Relaxed structures from a DFT study of the etch step (*NH)2(*O)SiF + HF(g) + NH3(g) → (*NH)2SiF2 + *OH + NH3(g) (HF breaking the Si-O back bond, with NH3 as the proton's relay; NH in place of two of the site's O neighbours) on α-cristobalite SiO2(101) with 4.9 single silanols per nm²

They can include metastable forms, forms that only their symmetry keeps from distorting, and reference structures, such as a clean host or a free molecule. Many lattices were held, and may come from another functional. Learned potentials proposed many of the starting structures, and made any amorphous part.

A slab (1 F, 17 H, 2 N, 61 O and 32 Si atoms), relaxed in r2SCAN+rVV10 with the first 40 atoms held:
113
Lattice="12.8567 0 0 -2.0524 12.6918 0 0 0 25" pbc="T T F"
H 7.08 2.814 6
H 3.353 5.987 6
H -0.375 9.16 6
H 8.755 12.333 6
H 1.73 0.184 6.474
H 10.859 3.357 6.474
H 7.132 6.53 6.474
H 3.405 9.703 6.474
O 5.86 1.102 7.332
O 2.133 4.275 7.332
O 11.262 7.448 7.332
O 7.535 10.621 7.332
Si 6.589 2.542 7.355
Si 2.862 5.715 7.355
Si -0.866 8.888 7.355
Si 8.264 12.061 7.355
Si 2.254 0.295 7.843
O 9.267 0.518 7.774
Si 11.383 3.467 7.843
O 5.539 3.691 7.774
Si 7.656 6.64 7.843
O 1.812 6.864 7.774
Si 3.929 9.813 7.843
O 10.941 10.037 7.774
O 0 2.816 7.898
O 9.129 5.989 7.898
O 5.402 9.162 7.898
O 1.675 12.335 7.898
Si 5.232 0.017 8.345
O 2.383 1.84 8.29
Si 1.505 3.19 8.345
O 11.512 5.013 8.29
Si 10.634 6.363 8.345
O 7.785 8.186 8.29
Si 6.907 9.536 8.345
O 4.058 11.358 8.29
O 7.806 2.577 8.414
O 4.078 5.75 8.414
O 0.351 8.923 8.414
O 9.481 12.096 8.414
Si 10.78 11.24 8.844
Si 9.103 1.714 8.859
O 10.408 2.671 8.867
Si 5.377 4.892 8.854
O 6.681 5.847 8.867
Si 1.649 8.066 8.853
O 2.955 9.019 8.869
O -0.771 12.191 8.867
O 5.251 0.633 9.83
O 1.579 3.891 9.795
O 10.65 7.007 9.826
O 6.921 10.163 9.832
O 10.561 10.667 10.334
O 8.92 1.123 10.359
O 5.187 4.316 10.356
O 1.434 7.512 10.357
O 0.291 2.13 11.176
Si 0.954 3.601 11.244
Si 4.655 0.399 11.311
O 9.207 5.371 11.273
Si 10.015 6.773 11.29
O 5.537 8.456 11.281
Si 6.295 9.89 11.291
O 1.886 11.636 11.35
O 3.571 1.575 11.594
O -0.134 4.732 11.606
O 9.027 7.993 11.659
O 5.226 11.056 11.652
Si 9.537 1.347 11.847
Si -1.727 10.852 11.835
Si 5.713 4.472 11.881
Si 1.957 7.645 11.883
O 11.046 0.782 11.986
O 3.435 7.017 12.018
O -0.269 10.162 11.956
O 7.188 3.839 12.059
O 9.629 2.934 12.161
O -1.513 12.407 12.226
Si 12.583 1.109 12.302
O 5.798 6.02 12.326
O 2.124 3.666 12.363
Si 8.725 4.259 12.353
O 11.208 6.752 12.383
Si 4.965 7.401 12.376
O 2.079 9.189 12.368
O 7.469 9.94 12.4
Si 1.238 10.571 12.376
N 5.883 0.523 12.484
Si 3.375 2.713 12.731
H 6.052 1.47 12.812
O 4.719 3.612 12.838
Si -0.356 5.86 12.752
O 0.936 6.832 12.84
Si 8.821 9.132 12.8
O 10.088 10.139 12.839
Si 5.163 12.212 12.792
N 8.614 0.461 12.973
H 9.155 0.222 13.798
O -0.098 1.8 13.771
O 1.306 11.295 13.839
O 8.838 4.837 13.862
O 5.174 7.994 13.875
H 0.806 1.787 14.123
O 2.974 1.998 14.143
H 4.905 8.9 14.06
H 9.72 5.032 14.201
O -0.695 5.137 14.169
F 4.994 11.413 14.17
H 3.351 1.122 14.299
H -0.412 4.221 14.272
O 8.694 8.518 14.288
H 7.917 7.984 14.481
H 1.09 10.761 14.608

A slab (2 F, 21 H, 3 N, 61 O and 32 Si atoms), relaxed in r2SCAN+rVV10 with the first 40 atoms held:
119
Lattice="12.8567 0 0 -2.0524 12.6918 0 0 0 25" pbc="T T F"
H 7.08 2.814 6
H 3.353 5.987 6
H -0.375 9.16 6
H 8.755 12.333 6
H 1.73 0.184 6.474
H 10.859 3.357 6.474
H 7.132 6.53 6.474
H 3.405 9.703 6.474
O 5.86 1.102 7.332
O 2.133 4.275 7.332
O 11.262 7.448 7.332
O 7.535 10.621 7.332
Si 6.589 2.542 7.355
Si 2.862 5.715 7.355
Si -0.866 8.888 7.355
Si 8.264 12.061 7.355
Si 2.254 0.295 7.843
O 9.267 0.518 7.774
Si 11.383 3.467 7.843
O 5.539 3.691 7.774
Si 7.656 6.64 7.843
O 1.812 6.864 7.774
Si 3.929 9.813 7.843
O 10.941 10.037 7.774
O 0 2.816 7.898
O 9.129 5.989 7.898
O 5.402 9.162 7.898
O 1.675 12.335 7.898
Si 5.232 0.017 8.345
O 2.383 1.84 8.29
Si 1.505 3.19 8.345
O 11.512 5.013 8.29
Si 10.634 6.363 8.345
O 7.785 8.186 8.29
Si 6.907 9.536 8.345
O 4.058 11.358 8.29
O 7.806 2.577 8.414
O 4.078 5.75 8.414
O 0.351 8.923 8.414
O 9.481 12.096 8.414
Si 5.375 4.894 8.848
Si 1.646 8.066 8.846
Si 10.78 11.239 8.843
Si 9.101 1.714 8.861
O 10.408 2.669 8.867
O 6.682 5.845 8.871
O 2.957 9.014 8.868
O -0.772 12.193 8.866
O 5.281 0.643 9.825
O 1.542 3.871 9.811
O 10.671 7.003 9.818
O 6.964 10.145 9.847
O 1.408 7.505 10.34
O 10.585 10.639 10.325
O 8.903 1.13 10.361
O 5.155 4.332 10.351
Si 4.731 0.365 11.315
Si 1.04 3.612 11.321
Si 10.148 6.749 11.318
O 5.696 8.374 11.292
Si 6.403 9.834 11.324
O 1.98 11.596 11.32
O 0.407 2.131 11.352
O 9.412 5.314 11.383
O 3.638 1.515 11.646
O 9.102 7.92 11.694
O 5.294 10.947 11.723
O 11.098 0.716 11.816
Si 9.588 1.295 11.828
Si 5.782 4.416 11.836
O -0.027 4.725 11.773
O 3.515 6.975 11.803
Si 2.034 7.627 11.822
Si -1.652 10.812 11.807
O 7.273 3.812 11.851
O -0.185 10.127 11.889
O 9.666 2.86 12.237
O -1.459 12.362 12.206
Si 12.59 1.037 12.329
O 2.303 3.699 12.336
O 11.393 6.846 12.331
Si 5 7.325 12.299
O 2.196 9.169 12.308
Si 1.317 10.53 12.331
Si 8.77 4.196 12.363
O 5.845 5.948 12.385
O 7.573 9.875 12.446
N 5.981 0.467 12.467
H 6.133 1.408 12.819
Si 3.481 2.684 12.754
O 4.872 3.525 12.843
Si 8.932 9.068 12.824
O 10.197 10.078 12.832
Si 5.243 12.149 12.817
Si -0.235 5.923 12.855
O 1.11 6.835 12.867
N 8.712 0.37 12.964
H 9.271 0.14 13.78
O 5.019 7.904 13.834
O 1.357 11.24 13.803
O 12.512 1.543 13.864
O 8.631 4.731 13.88
H 4.709 8.804 13.988
O 3.098 2.026 14.192
F 5.054 11.397 14.22
H 3.328 1.095 14.298
H 0.429 1.95 14.267
O -0.545 5.361 14.322
H 9.325 5.352 14.316
O 8.774 8.415 14.299
H 0.96 10.759 14.533
H 9.442 7.686 14.565
H 7.426 5.715 14.68
H 11.495 5.741 14.731
H 7.628 7.355 14.938
F 10.021 6.396 15.009
H 6.08 6.739 14.972
N 7.05 6.525 15.223
H 7.158 6.349 16.217

A slab (1 F, 17 H, 2 N, 61 O and 32 Si atoms), relaxed in r2SCAN+rVV10 with the first 40 atoms held:
113
Lattice="12.8567 0 0 -2.0524 12.6918 0 0 0 25" pbc="T T F"
H 7.08 2.814 6
H 3.353 5.987 6
H -0.375 9.16 6
H 8.755 12.333 6
H 1.73 0.184 6.474
H 10.859 3.357 6.474
H 7.132 6.53 6.474
H 3.405 9.703 6.474
O 5.86 1.102 7.332
O 2.133 4.275 7.332
O 11.262 7.448 7.332
O 7.535 10.621 7.332
Si 6.589 2.542 7.355
Si 2.862 5.715 7.355
Si -0.866 8.888 7.355
Si 8.264 12.061 7.355
Si 2.254 0.295 7.843
O 9.267 0.518 7.774
Si 11.383 3.467 7.843
O 5.539 3.691 7.774
Si 7.656 6.64 7.843
O 1.812 6.864 7.774
Si 3.929 9.813 7.843
O 10.941 10.037 7.774
O 0 2.816 7.898
O 9.129 5.989 7.898
O 5.402 9.162 7.898
O 1.675 12.335 7.898
Si 5.232 0.017 8.345
O 2.383 1.84 8.29
Si 1.505 3.19 8.345
O 11.512 5.013 8.29
Si 10.634 6.363 8.345
O 7.785 8.186 8.29
Si 6.907 9.536 8.345
O 4.058 11.358 8.29
O 7.806 2.577 8.414
O 4.078 5.75 8.414
O 0.351 8.923 8.414
O 9.481 12.096 8.414
Si 10.779 11.24 8.843
Si 9.103 1.714 8.858
O 10.408 2.671 8.867
Si 5.377 4.892 8.854
O 6.681 5.847 8.867
Si 1.65 8.066 8.853
O 2.955 9.019 8.869
O -0.77 12.19 8.867
O 5.251 0.633 9.831
O 1.579 3.891 9.795
O 10.649 7.007 9.826
O 6.919 10.164 9.832
O 10.559 10.665 10.333
O 8.92 1.122 10.359
O 5.188 4.314 10.354
O 1.437 7.514 10.358
O 0.289 2.131 11.177
Si 0.954 3.603 11.244
Si 4.656 0.399 11.311
O 9.206 5.373 11.275
Si 10.015 6.775 11.29
O 5.538 8.458 11.283
Si 6.294 9.893 11.29
O 1.89 11.635 11.352
O 3.571 1.575 11.594
O -0.133 4.735 11.608
O 9.027 7.995 11.658
O 5.226 11.059 11.653
Si 9.538 1.347 11.845
Si -1.727 10.85 11.832
Si 5.714 4.471 11.879
Si 1.958 7.649 11.885
O 11.046 0.779 11.984
O 3.437 7.021 12.025
O -0.27 10.161 11.953
O 7.189 3.837 12.059
O 9.631 2.934 12.157
O -1.512 12.406 12.222
Si 12.583 1.107 12.3
O 5.8 6.019 12.321
O 2.124 3.665 12.363
Si 8.726 4.258 12.353
O 11.208 6.755 12.382
Si 4.968 7.401 12.377
O 2.078 9.193 12.371
O 7.471 9.945 12.397
Si 1.235 10.573 12.377
N 5.883 0.524 12.485
Si 3.376 2.713 12.73
H 6.05 1.471 12.816
O 4.719 3.613 12.837
Si -0.356 5.864 12.754
O 0.936 6.836 12.84
Si 8.82 9.134 12.799
O 10.09 10.138 12.839
Si 5.164 12.214 12.794
N 8.614 0.464 12.974
H 9.154 0.228 13.8
O -0.098 1.792 13.772
O 1.292 11.303 13.838
O 8.839 4.83 13.864
O 5.188 7.989 13.876
H 0.806 1.781 14.123
O 2.978 1.997 14.143
H 4.904 8.889 14.07
H 9.722 5.021 14.205
O -0.698 5.146 14.172
F 4.997 11.416 14.172
H 3.351 1.119 14.293
H -0.401 4.236 14.288
O 8.688 8.521 14.287
H 7.901 7.999 14.478
H 0.999 10.793 14.598

A slab (2 F, 21 H, 3 N, 61 O and 32 Si atoms), relaxed in r2SCAN+rVV10 with the first 40 atoms held:
119
Lattice="12.8567 0 0 -2.0524 12.6918 0 0 0 25" pbc="T T F"
H 7.08 2.814 6
H 3.353 5.987 6
H -0.375 9.16 6
H 8.755 12.333 6
H 1.73 0.184 6.474
H 10.859 3.357 6.474
H 7.132 6.53 6.474
H 3.405 9.703 6.474
O 5.86 1.102 7.332
O 2.133 4.275 7.332
O 11.262 7.448 7.332
O 7.535 10.621 7.332
Si 6.589 2.542 7.355
Si 2.862 5.715 7.355
Si -0.866 8.888 7.355
Si 8.264 12.061 7.355
Si 2.254 0.295 7.843
O 9.267 0.518 7.774
Si 11.383 3.467 7.843
O 5.539 3.691 7.774
Si 7.656 6.64 7.843
O 1.812 6.864 7.774
Si 3.929 9.813 7.843
O 10.941 10.037 7.774
O 0 2.816 7.898
O 9.129 5.989 7.898
O 5.402 9.162 7.898
O 1.675 12.335 7.898
Si 5.232 0.017 8.345
O 2.383 1.84 8.29
Si 1.505 3.19 8.345
O 11.512 5.013 8.29
Si 10.634 6.363 8.345
O 7.785 8.186 8.29
Si 6.907 9.536 8.345
O 4.058 11.358 8.29
O 7.806 2.577 8.414
O 4.078 5.75 8.414
O 0.351 8.923 8.414
O 9.481 12.096 8.414
Si 5.374 4.892 8.842
Si 9.102 1.712 8.855
O 10.406 2.672 8.866
O 6.68 5.845 8.871
Si 1.657 8.067 8.855
O 2.956 9.026 8.866
Si 10.778 11.239 8.85
O -0.772 12.19 8.866
O 5.272 0.657 9.818
O 1.561 3.889 9.799
O 10.637 6.977 9.844
O 6.901 10.204 9.808
O 8.914 1.099 10.343
O 5.142 4.297 10.329
O 10.57 10.66 10.344
O 1.526 7.505 10.368
Si 4.68 0.429 11.299
O 0.331 2.166 11.273
Si 0.991 3.638 11.282
Si 10.07 6.794 11.346
Si 6.345 9.958 11.294
O 1.888 11.681 11.319
O 9.233 5.415 11.435
O 5.692 8.472 11.35
O 3.606 1.615 11.583
O -0.077 4.78 11.668
O 9.095 8.024 11.721
O 5.234 11.069 11.685
Si 9.569 1.328 11.813
Si 5.759 4.428 11.811
Si -1.689 10.852 11.837
O 11.071 0.739 11.903
O 7.223 3.759 11.887
Si 2.058 7.696 11.889
O -0.227 10.165 11.93
O 9.683 2.918 12.099
O 3.546 7.088 12.098
O -1.472 12.412 12.204
Si 12.584 1.089 12.317
O 5.888 5.975 12.263
O 2.154 9.252 12.321
O 7.579 10.102 12.316
Si 1.272 10.604 12.349
O 2.208 3.723 12.352
Si 8.725 4.19 12.36
O 11.292 6.788 12.404
Si 5.101 7.388 12.39
N 5.903 0.548 12.474
Si 3.427 2.739 12.731
H 6.071 1.498 12.796
O 4.794 3.621 12.849
Si -0.249 5.932 12.805
Si 8.836 9.202 12.811
Si 5.181 12.243 12.812
O 1.041 6.904 12.855
O 10.158 10.143 12.882
N 8.64 0.487 12.966
H 9.176 0.265 13.799
O -0.231 1.686 13.828
O 1.327 11.331 13.812
O 8.699 4.51 13.933
O 5.343 7.906 13.928
O 3.055 2.027 14.149
H 6.15 8.431 14.072
H 3.329 1.104 14.24
H 0.643 1.865 14.199
O 8.342 8.653 14.238
F 5.018 11.507 14.217
O -0.373 5.302 14.289
H 11.806 4.638 14.445
H 8.962 5.346 14.404
H 1.219 10.776 14.589
H 8.726 7.857 14.703
H 6.588 4.928 15.026
H 5.981 6.486 15
F 8.916 6.519 15.421
N 6.558 5.813 15.53
H 7.631 6.183 15.572
H 6.161 5.67 16.452

A slab (2 F, 21 H, 3 N, 61 O and 32 Si atoms), relaxed in r2SCAN+rVV10 with the first 40 atoms held:
119
Lattice="12.8567 0 0 -2.0524 12.6918 0 0 0 25" pbc="T T F"
H 7.08 2.814 6
H 3.353 5.987 6
H -0.375 9.16 6
H 8.755 12.333 6
H 1.73 0.184 6.474
H 10.859 3.357 6.474
H 7.132 6.53 6.474
H 3.405 9.703 6.474
O 5.86 1.102 7.332
O 2.133 4.275 7.332
O 11.262 7.448 7.332
O 7.535 10.621 7.332
Si 6.589 2.542 7.355
Si 2.862 5.715 7.355
Si -0.866 8.888 7.355
Si 8.264 12.061 7.355
Si 2.254 0.295 7.843
O 9.267 0.518 7.774
Si 11.383 3.467 7.843
O 5.539 3.691 7.774
Si 7.656 6.64 7.843
O 1.812 6.864 7.774
Si 3.929 9.813 7.843
O 10.941 10.037 7.774
O 0 2.816 7.898
O 9.129 5.989 7.898
O 5.402 9.162 7.898
O 1.675 12.335 7.898
Si 5.232 0.017 8.345
O 2.383 1.84 8.29
Si 1.505 3.19 8.345
O 11.512 5.013 8.29
Si 10.634 6.363 8.345
O 7.785 8.186 8.29
Si 6.907 9.536 8.345
O 4.058 11.358 8.29
O 7.806 2.577 8.414
O 4.078 5.75 8.414
O 0.351 8.923 8.414
O 9.481 12.096 8.414
Si 5.378 4.892 8.847
Si 1.647 8.066 8.848
Si 9.102 1.717 8.854
O 10.41 2.669 8.867
O 6.68 5.848 8.867
O 2.956 9.017 8.869
Si 10.781 11.237 8.851
O -0.773 12.195 8.867
O 5.236 0.646 9.828
O 1.558 3.877 9.804
O 10.7 7.025 9.811
O 6.908 10.154 9.841
O 5.203 4.284 10.338
O 1.414 7.495 10.339
O 10.596 10.654 10.346
O 8.902 1.149 10.36
O 9.286 5.364 11.234
Si 4.692 0.38 11.323
O 0.416 2.103 11.303
Si 1.017 3.599 11.292
Si 10.096 6.768 11.279
Si 6.359 9.882 11.335
O 5.641 8.435 11.37
O 1.947 11.61 11.36
O 3.587 1.523 11.681
O -0.083 4.701 11.698
O 9.092 7.965 11.657
O 5.285 11.034 11.738
O 11.094 0.741 11.821
Si 9.598 1.348 11.813
Si 5.804 4.445 11.831
O 3.499 6.944 11.844
Si 2.028 7.606 11.83
Si -1.667 10.8 11.846
O -0.191 10.144 11.942
O 7.283 3.81 11.968
O 9.719 2.925 12.182
Si 12.592 1.043 12.315
O 2.252 3.707 12.339
Si 8.81 4.25 12.307
O 5.894 5.988 12.272
O 2.18 9.146 12.317
O -1.478 12.355 12.262
O 11.288 6.74 12.367
Si 4.984 7.33 12.358
O 7.576 9.967 12.395
Si 1.323 10.512 12.379
N 5.954 0.537 12.453
Si 3.471 2.733 12.741
H 6.073 1.48 12.813
O 4.845 3.585 12.829
Si -0.27 5.88 12.805
O 1.049 6.813 12.841
Si 8.874 9.082 12.816
Si 5.237 12.253 12.802
O 10.176 10.055 12.857
N 8.697 0.482 12.968
H 9.24 0.252 13.794
O 12.538 1.629 13.829
O 9.015 4.818 13.82
O 4.862 7.838 13.876
O 1.447 11.049 13.916
H 8.739 5.724 14.016
H 1.185 11.962 14.078
H 0.518 1.854 14.248
O 3.164 2.031 14.191
O 8.635 8.332 14.218
O -0.47 5.28 14.295
F 5.049 11.589 14.255
H 5.643 8.151 14.422
H 11.514 4.911 14.475
H 7.867 8.601 14.783
H 3.323 2.566 14.973
H 3.706 8.929 15.176
F 6.451 8.882 15.503
H 3.951 10.532 15.48
H 5.205 9.365 15.819
N 4.107 9.594 15.844
H 3.685 9.483 16.759
